First-principles data

Within RPBE//r2SCAN+rVV10, the etch step *In + *AsH2 + HF(g) → *In-F + AsH3(g) (HF turning AsH2 into AsH3, with its F going to In; once the site has reacted with 2 HF) on bare In0.5Ga0.5As(110) (1.46 nm² cell) (remark: not checked against measurements; the alloy is an ordered stand-in) is found to have an initial-state adsorption energy Ead (negative for binding) of -0.06 eV, a net energy change from isolated reactants to isolated products of -0.02 eV, an energy change on forming the adsorbed products from the separated reactants of -0.27 eV and an E_des of the gaseous product of 0.26 eV. Vanadium replacing titanium in rutile TiO2 (charge 0, spin 1/2, about C2v symmetry, nucleus: Ti with 6 O at 1.90 to 2.01 Å, 2.92 Å from the atom with the most spin, mean of 2 alike) was studied in PBEsol on HSE06 geometries (remark: hardly checked against measurements for such a metal; its structure isn't quite that of the measured centre), where its A_iso(⁴⁷Ti) equals -5.41 MHz and its axial component of the ⁴⁷Ti hyperfine tensor, (A∥ − a_iso)/2 equals -0.19 MHz. Within DD-r2SCAN, carbon replacing oxygen in HfZrO4 [Pc, no. 7] (on the O sublattice with 1 Hf and 2 Zr neighbours, average bond length 2.11 Å, total magnetization 0 μB for q = 0 and 1 μB for q = -1, in a metastable structure at q = -1) (remark: one charge is never the lowest (negative U); a lower electronic state was found; such values missed their lab check) is found to have a structural relaxation energy of the q = 0 state from the atomic positions of the q = -1 state of 1.42 eV. a freestanding ZrO2 membrane with (001) faces and 6 cation layers, derived from the monoclinic P21/c polymorph (2×1 cell, bare, doped with 1 N for O and 1 F for O per 54 Å² cell, dopants in the middle layers) was studied in r2SCAN+rVV10 (remark: not checked against measurements), where its E_sol, N from HF and NH3, H2O given off equals 1.829 eV per N and its magnitude of the doping-induced change in the vacuum-level step equals 0.13 eV. An ordered monolayer of the alkyne C10H18 (R-C≡CH → RCC* + ½ H2, R = octyl) on bare Ag(111) (4.63 molecules per nm², 1 per cell) was studied in rev-vdW-DF2 (remark: not checked against measurements), where its reaction energy per molecule relative to the uncoated surface and gas-phase molecules (negative = favorable) equals -0.67 eV, its area-normalised energy of reaction between the uncoated substrate and the vapour (negative when exothermic) equals -3.1 eV/nm² and its bare-substrate work function equals 4.77 eV. An O atom (bonded to 1 In, 1 Ga and 2 Zn; 2.58 Å from the defect) at interstitial H (charge -1; as H on metal; nearest metals In at 1.9 Å, In at 2.1 Å, Zn at 2.7 Å, Zn at 2.9 Å and In at 3.1 Å) in amorphous In-Ga-Zn oxide (In:Ga:Zn = 5:1:6) was studied in LAK on r2SCAN geometries (remark: such values missed their lab check; a learned potential made the glass; usually not the lowest form at this charge), where its ¹⁷O C_Q equals -3.87 MHz. Within HSE06 on r2SCAN+rVV10 geometries, polar orthorhombic (Pca21) Hf0.5Zr0.5O2 with La on 12.5% of the cation sites and compensating vacancies on 3.12% of the O sites ((001) film with εxx = εyy = +2% in the film plane, one Hf14Zr14La4O62 SQS supercell, homogeneous reversal via space group Pbcm, O atoms traversing the cation planes) (remark: not checked against measurements; the polar phase is strongly distorted; includes an atom's hop to another site) is found to have a ferroelectric switching barrier of 191.4 meV per formula unit. Within harmonic transition-state theory on r2SCAN+rVV10//rev-vdW-DF2, the elementary reaction Ta(NH)I4* + H* → Ta(NH)I3* + HI* on ε-TaN(10-11) with N termination (remark: the same calculation in rev-vdW-DF2 missed its lab check on barriers; a pose with a barely broken bond is lower; a much lower path may exist) is found to have a log10 of the reverse rate coefficient in s⁻¹ per surface site at 300 °C, for unit coverages of the reacting species of 6.9.